| compound | space group | case | functional | remark | result |
|---|---|---|---|---|---|
| amorphous Ta$_{2}$O$_{5}$ surface model (OH coverage = 4.7 nm⁻²) | - | band of the O-H stretch of hydrogen-bonded OH bonded to Ta (one mode per cell), 1.3 nm² supercell | PBEsol | not checked against measurements; one small patch, and a learned potential made the glass | IR band intensity per simulation cell (electric field along the surface normal) 0.1 km/mol |
| (100)-oriented HfF$_{4}$ surface | - | reaction Hf* + 4 F* + 4 HCOOH(g) → Hf vacancy + Hf(HCOO)4(g) + 4 HF(g) at a top Hf atom (originally bonded to 6 F), surface unit cell of 1.52 nm² | rev-vdW-DF2//r2SCAN+rVV10 | r2SCAN+rVV10 missed its lab check on which materials etch | overall reaction energy per atom removed 3.61 eV |
| aluminum | Fm$\bar{3}$m | W substituting for Al at the (111) coherent twin boundary, relative to the bulk site | RPBE on rescaled r2SCAN geometries (VASP) | not checked against measurements; the reference site may not be converged | relative energy of the site with local hexagonal stacking at a distance of 0.0 Å from the middle of the fault -0.053 eV; segregation energy in a cubic-stacked layer 2.3 Å from the fault centre 0.233 eV |
| bare W(110) | - | reaction AlMe2(OiPr) → AlC4H10O* + CH3* (AlMe2(OiPr) = isopropoxodimethylaluminium) at a full inhibitor layer of (dimethylamino)trimethylsilane (bound by SiMe3(NMe2) → SiC5H14N* + ½ H2; 2.0 per nm²), 1.48 nm² cell, gas at 10 Pa | transition-state theory on optB88-vdW//r2SCAN+rVV10 | not checked against measurements; from a constrained structure, not a true saddle; other bonds change too; the top may be a constrained point on the way into the layer; with estimated vibrations | log₁₀ of the net reaction rate per surface site (s⁻¹) at 150 °C, side reactions ignored -7.8; log₁₀ of the net reaction rate per surface site (s⁻¹) at 250 °C, side reactions ignored -6.6; log₁₀ of the net reaction rate per surface site (s⁻¹) at 350 °C, side reactions ignored -5.8 |
| non-polar orthorhombic (Pbcn) HfO2 with Al on 6.25% of the cation sites and compensating vacancies on 1.56% of the O sites | - | clamped to the polar phase's (111) plane at +3% biaxial strain, in its own lowest orientation, one quasi-random Hf30Al2O63 cell | r2SCAN+rVV10 | - | cell volume per cation 35.69 Å3; σ$_{∥}$ (mean in-plane stress, tensile positive) 3.5 GPa |
| indium-doped HfO$_{2}$ in the polar Pca2_1 phase, In on 12.5% of cation sites with compensating V_O on 3.12% of O sites | - | zero stress, one Hf$_{28}$In$_{4}$O$_{62}$ special quasirandom structure (SQS) | r2SCAN | not checked against measurements | tr(ε$_{∞}$)/3 4.62 |
| baddeleyite-type hafnium oxide | - | Al substitutional on Hf next to an Al substitutional on Hf, net charge -2 e | r2SCAN | such values missed their lab check, which had only other elements | initial-state shift in Hf 4f core-electron binding energy (ΔCEBE) from its perfect-crystal value, for a single atom 2.8 Å from the defect center -0.50 eV; initial-state shift in Hf 4f core-electron binding energy (ΔCEBE) from its perfect-crystal value, for a single atom 3.0 Å from the defect center -0.63 eV |
| a single Ti adatom on bare GaN(10-10) | - | unreacted with the surface | r2SCAN+rVV10 | this method missed its lab check | energy required to remove the adatom from the surface to vacuum as a free atom 4.39 eV |
| amorphous TiO$_{2}$ film surface with an areal OH density of 4.1/nm² | - | reaction O-H* + MoCp2H2 → O-MoH2(C5H5)* + CpH (MoCp2H2 = bis(cyclopentadienyl)dihydridomolybdenum), 1.46 nm² surface unit cell | r2SCAN+rVV10 | not checked against measurements; one patch of a glass that a learned potential made | reaction energy with the products still adsorbed, referenced to the separated reactants 0.06 eV; reaction energy from the separated reactants to the separated products 0.58 eV; ΔE$_{r}$ for non-interacting reactants going to non-interacting products, with the surface annealed 0.40 eV; by-product desorption energy 0.52 eV |
| clean Si(001)-2×1 | - | band of the antisymmetric Si-Cl stretch of Cl bonded to Si (one mode per cell) at the reacting site after the step SiH2Cl2(g) → SiHCl2* + H* (at the two atoms of one dimer (bare Si and bare C)), 2.4 nm² cell | rev-vdW-DF2 | the product may have lower forms | mean length of the bonds involved in the stretch 2.071 Å |
| beta-silicon nitride | P6$_{3}$/m | Re substitutional on Si, each chemical potential set to the energy per atom of the pure element | HSE06 | a hybrid suits this metal reservoir poorly; not checked against measurements | formation energy for E$_{F}$ in the middle of the band gap 6.09 eV; energetically most favorable charge state, Fermi level halfway between VBM and CBM 0.00 e; defect formation energy ΔH$_{D}$,q (q = +2, E$_{F}$ = E$_{V}$) 3.15 eV; defect formation energy ΔH$_{D}$,q (q = +1, E$_{F}$ = E$_{V}$) 3.93 eV; defect formation energy ΔH$_{D}$,q (q = 0, E$_{F}$ = E$_{V}$) 6.09 eV; defect formation energy ΔH$_{D}$,q (q = -1, E$_{F}$ = E$_{V}$) 9.56 eV |
| single W atom on a pristine graphene monolayer without a substrate | - | - | rev-vdW-DF2 on r2SCAN+rVV10 geometries | the same calculation in r2SCAN+rVV10 missed its lab check | binding strength at the deepest site, measured from the isolated atom (positive if bound) 0.68 eV; transition-state energy for penetration relative to the free atom 4.34 eV |
| TiO$_{2}$ (rutile) | - | single-domain pseudomorphic (101) film on WO$_{2}$, P1 symmetry, referred to the ideal rutile axes, at constant strain and 0 K | PBEsol | the same calculation in r2SCAN+rVV10 missed its lab check; undoped rutile TiO2 comes out much too soft | average static permittivity ⟨ε$_{s}$⟩ 98.3; static k value in the film thickness direction 102; static dielectric constant along a 69.9; ε$_{b}$(0) 77.3; static permittivity ε$_{c}$ 148 |
| the gas-phase reaction TaCl5 + H2S → TaCl4(SH) + HCl | - | - | PBE0-D3(BJ) | not checked against measurements | enthalpy of reaction at 298 K 22.1 kJ/mol; reaction entropy at 298 K and 1 bar 2 J/(mol K) |
| amorphous silicon oxycarbide with 9% C and no H (modelled as Si42C10O64) | - | one CO2 molecule | r2SCAN+rVV10 | not checked against measurements; the glass is a bond-switching model; for the intact gas, which may also react with the glass | solution energy at the most stable site (relative to the free gas, negative if bound, median of 5 cells) -0.52 eV; ΔE$_{sol}$ with ZPE (most stable site, relative to the free gas, < 0 if bound, median of 5 cells) -0.50 eV |
| boron nitride | F$\bar{4}$3m | missing B atom next to an interstitial H atom, ground-state structure at each charge state q | HSE06 | not checked against measurements | change in charged-state formation energy at E$_{F}$ = VBM, q = -1, hydrostatic ΔV/V = -1.5% 85 meV; change in charged-state formation energy at E$_{F}$ = VBM, q = -1, hydrostatic ΔV/V = +1.5% -93 meV; formation energy shift for q = -1 at E$_{F}$ = E$_{V}$ under +2% in-plane biaxial strain on (001), energetically preferred orientation -474 meV; formation energy at -1% strain under [110] uniaxial stress relative to the unstrained crystal, charge state -1, energetically most favourable orientation, Fermi level at the valence band maximum -40 meV; formation energy at +1% strain under [110] uniaxial stress relative to the unstrained crystal, charge state -1, energetically most favourable orientation, Fermi level at the valence band maximum -140 meV |
| gaseous TiF2(NH2) | - | name: amidodifluorotitanium | PBE0-D3(BJ)//ωB97X-D3(BJ) | not checked against measurements; a ground state's spin is unsure | adiabatic electron affinity EA_ad 0.41 eV; negative-ion vertical detachment energy 0.88 eV |
| F on O's site in amorphous In-Ga oxide (In:Ga = 3:1) | - | mean over 3 sites with 3 In around the defect's anion, Fermi level at the conduction band minimum, against ½F2 and ½O2 | HSE06 | a learned potential made the glass; not checked against measurements; some sites trap no further electrons | charged-state formation energy (q = +1) -1.43 eV |
| the gas-phase dissociative ionization e⁻ + CF3I → CF2I⁺ + F + 2 e⁻ | - | - | r2SCAN-D4//ωB97X-D3(BJ) | - | 0 K thermochemical limit for the reaction 13.15 eV |
| formation of cyclo[CCHCHCHCHCH]* and OH* from C$_{6}$H$_{6}$* and O* on the (321) surface of molybdenum | - | - | harmonic transition-state theory on rev-vdW-DF2 | this method missed its lab check on barriers | common logarithm of the rate constant of the forward reaction in s⁻¹ per site, at 200 °C and unit coverages -1.0; common logarithm of the rate constant of the forward reaction in s⁻¹ per site, at 300 °C and unit coverages 1.5; common logarithm of the rate constant of the forward reaction in s⁻¹ per site, at 400 °C and unit coverages 3.3; common logarithm of the rate constant of the back reaction in s⁻¹ per site, at 300 °C and unit coverages 6.0 |
| dissociation of adsorbed BCl$_{2}$ into adsorbed BCl and Cl on B-precovered Ru(0001) (23.6 B atoms per nm²) | - | 1.02 nm² surface supercell | harmonic transition-state theory on r2SCAN+rVV10//rev-vdW-DF2 | the same calculation in rev-vdW-DF2 missed its lab check on clean surfaces' barriers; the layer has a lower arrangement that the search missed; the barrier may be too high, as the path starts above the reactants' lowest state; the surface itself rearranges; the layer rearranges into a lower form than its reference; the search may have missed a lower arrangement of the layer | log10 of the forward rate constant in s⁻¹ at 200 °C 6.1; log10 of the forward rate constant in s⁻¹ at 300 °C 7.2; log10 of the forward rate constant in s⁻¹ at 400 °C 8.0 |
| Nb5Ga4 | P63/mcm | r2SCAN structure | HSE06 + Boltzmann transport with a constant mean free path | the same calculation in r2SCAN missed its lab check; the mean Hall coefficient's sign depends on the scattering that is assumed | 295 K ordinary Hall coeff. (low field, B along a, − for electrons, + for holes) 8.41 ×10⁻¹⁰ m³/C; low-field ordinary Hall coeff. (295 K, B ∥ c, n-type negative) -14.2 ×10⁻¹⁰ m³/C; ordinary ⟨R$_{H}$⟩ (295 K, B → 0, orientation average) 0.877 ×10⁻¹⁰ m³/C |
| pair of bare Mo(110) and, as its reference, amorphous SiO$_{2}$ with 4.1 OH/nm² | - | initial uptake of MoCl5 after the inhibitor 3-hexyne (100 Pa; a layer with a one-molecule gap in each cell wherever it stays), partial pressure of the precursor: 10 Pa | transition-state theory on optB88-vdW//r2SCAN+rVV10 (no better than guessing on published processes) | r2SCAN+rVV10 missed its lab check on sticking probabilities; first steps on ideal surfaces, not a film's selectivity; one patch of a glass that a learned potential made; the slab has a lower form; this approach missed its lab check on selectivity; uptake on Mo(110) may be too high; uptake on SiO2 may be too low | log10 of the uptake rate ratio of Mo(110) to SiO$_{2}$ at 250 °C 0.0; log10 of the uptake rate ratio of Mo(110) to SiO$_{2}$ at 400 °C 0.4; log10 of the uptake rate ratio of Mo(110) to SiO$_{2}$ at 550 °C 1.0 |
| MgCl2(10-14) | - | reaction Mg* + 2 Cl* + 2 Hhfac(g) → Mg vacancy + Mg(hfac)2(g) + 2 HCl(g) at a top Mg atom (originally bonded to 5 Cl), 1.56 nm² cell | rev-vdW-DF2//r2SCAN+rVV10 | r2SCAN+rVV10 missed its lab check on which materials etch | overall reaction energy per atom removed 1.70 eV |